Q: What does PBEsol give for ScPt₅Bi₂ in I4/mmm?
A: The D_calc is 14.64 g/cm³, the energy above the convex hull of competing phases is 22 meV per atom and the density of states at the Fermi energy is 0.41 per eV per atom.

Q: What does r2SCAN give for a spinel Li₂ZnMn₃O₈(100) slab (on: anion)?
A: The E_ads(H) on an anion is -1.50 eV.

Task: estimate the r2SCAN result for Cu₄In₄PTe₇ in F4̄3m.
Answer: G 18 GPa and Young's modulus of elasticity 50 GPa

Task: estimate the r2SCAN result for a neutral vacant O site (Va_{O}) in Tl₂TiO₅ in Pnma.
Answer: net magnetic moment of the vacancy supercell relative to the pristine supercell 0.00 μ_B

Q: What does r2SCAN give for a zinc dinitrate(111) slab in Pa3̄?
A: The IP is 8.13 eV.

Task: estimate the r²SCAN+rVV10 result for Li2Mo3Te4 in P-1 (no spin).
Answer: calculated smallest direct band-gap energy Eg,dir 1.04 eV

Q: What does r2SCAN give for AlRhF₆ in Fm3̄m?
A: The cell volume per atom is 13.4 Å³/atom.

Task: estimate the r²SCAN+rVV10 result for the (001) surface of CsHf2Te4 in P2/m.
Answer: surface energy per unit area 0.25 J/m2

Task: estimate the r²SCAN+rVV10 result for Cu₂CdSiSe₂S₂ in C2.
Answer: bulk modulus 78 GPa

Q: What does r2SCAN give for a Mg₃Ta₄O₁₂F₂(711̄) slab in C2/c?
A: The surface energy per unit area is 1.13 J/m2.

Task: estimate the r²SCAN+rVV10 result for Cu₃PaTe₄ in P4̄3m.
Answer: net magnetization 0.00 μB/atom

Q: What does r2SCAN give for the (101) surface of Fe3CoAl4 in P4/mmm?
A: The surface energy per unit area is 2.36 J/m2.

Task: estimate the HSE06 result for BaBi₇V₈O₃₂ in P1.
Answer: calculated electronic band gap Eg with SOC included 1.37 eV

Task: estimate the r2SCAN result for a Sr₅NiPd₂Zn₂(021) slab in Cmcm (NSP calculation).
Answer: surface energy per unit area 0.52 J/m2

Q: What does HSE06 give for RbPbBr3 in Cmcm?
A: The calculated bandgap is 3.55 eV.

Q: What does r²SCAN+D4 give for YSb₄Te₂ in R3̄m?
A: The formation energy per atom is -0.57 eV/atom.

Task: estimate the r2SCAN result for Na3O(OH) in Pnma.
Answer: D_calc 2.22 g/cm³, energy above the convex hull of competing phases 41 meV per atom and energy of cohesion 3.23 eV/atom

Task: estimate the HSE06 result for NiTiF₈ in Pnma.
Answer: calculated smallest direct band-gap energy Eg,dir 3.56 eV

Q: What does PBEsol give for Pt₆Sn₅ in C2/c?
A: The cell volume per atom is 19.4 Å³/atom.

Q: What does r²SCAN+rVV10 give for Ba₂La₈Al₂As₂O₃ in I4/mmm?
A: The D_calc is 5.97 g/cm³, the energy above the convex hull of competing phases is 44 meV per atom, the energy of cohesion is 5.18 eV/atom and the density of states at the Fermi energy is 0.64 per eV per atom.

Task: estimate the r²SCAN+rVV10 result for a Ca₄Zn₂As₂Te₃(011̄2) slab in P3̄m1.
Answer: surface energy per unit area 0.62 J/m2

Task: estimate the r2SCAN result for MgCo4Si2 in P42/mnm.
Answer: net magnetization 0.79 μB/atom

Task: estimate the r2SCAN result for MnCu4Sn in F-43m.
Answer: cell volume per atom 13.8 Å³/atom

Q: What does r2SCAN give for CrZr₃₁O₁₅N₃₃ in P1?
A: The cell volume per atom is 13.0 Å³/atom.

Task: estimate the r2SCAN result for Ba₂EuZn₂ in I4/mmm.
Answer: net magnetization 0.00 μB/atom

Q: What does HSE06 give for SrRh₂O₄ in Pnma?
A: The calculated smallest direct band-gap energy Eg,dir is 2.48 eV and the calculated electronic band gap Eg with SOC included is 2.49 eV.

Task: estimate the HSE06 result for CeTh₃O₈ in C2/m.
Answer: calculated bandgap 3.55 eV

Task: estimate the r²SCAN+rVV10 result for a SnGe₇(110) slab in P4̄3m.
Answer: surface energy per unit area 1.18 J/m2

Q: What does r2SCAN give for a Cu₄Si₄As₄SeS₃(001) slab in Cm?
A: The surface energy per unit area is 0.37 J/m2.

Q: What does r2SCAN give for a neutral vacant N site (Va_{N}) in CuNi₁₅Th₁₆N₃₂ in I4/m (in the nitrogen-rich limit)?
A: The energy of formation is 0.38 eV.

Q: What does r2SCAN give for Cu3TiO4 in C2/m?
A: The max. atomic moment is 0.62 μ_B, the magnetization is 0.00 T and the energy gain of the FM state over the most stable alternative spin configuration is -5 meV per magnetic atom.

Q: What does r2SCAN give for Mg₂SbN₃ in C2/c?
A: The ionisation energy of a hydrogen-like donor is 7.7 meV, the orbit radius of a donor electron in the hydrogenic model is 41.2 Å and the effective static dielectric constant seen by a point charge is 22.9.